First-principles data

α-mercury sulfide | r2SCAN+rVV10 | calculated minimum vertical gap between the valence and conduction bands: 1.68 eV [experiment: band gap = 2.1 eV (red HgS)]
AlTcTb in Imma | r2SCAN (remark: 4f moments left out) | total magnetic moment per atom: 0.0 μB per atom